{"formula": "amorphous hydrogenated silicon carbonitride (a-SiCN:H) containing 39 at.% hydrogen (Si₃₆N₂₂C₂₈H₅₄ model)", "case": "reaction Si-N + CH3OH → Si-OCH3 + H-N of one molecule with one Si-N bond, breaking one 1.79 Å bond picked to give a low-energy product, where the target Si has 4 bonds to N and the outgoing N has 3 to Si, the breaking one meeting the others at 112° and 127°", "xc": "transition-state theory on r2SCAN+rVV10", "remark": "not checked against measurements; the glass is a bond-switching model; no tunnelling or back reaction", "log10 of the frequency factor in s⁻¹ at 900 °C, zero-point term included": 10.5}
{"formula": "organosilicate glass (SiCOH) with CH3/Si = 2/3 (Si₂₇C₁₈O₄₅H₅₄ model)", "case": "reaction Si-O + CH3OH → Si-OCH3 + H-O of one molecule with one Si-O bond, at a typical Si–O–Si linkage of 139°, breaking bond 1.62 Å, target Si bonded to 4 O, leaving O to 2 Si", "xc": "transition-state theory on r2SCAN+rVV10", "remark": "not checked against measurements; the glass is a bond-switching model; no tunnelling or back reaction", "log10 of the frequency factor in s⁻¹ at 900 °C, zero-point term included": 12.0}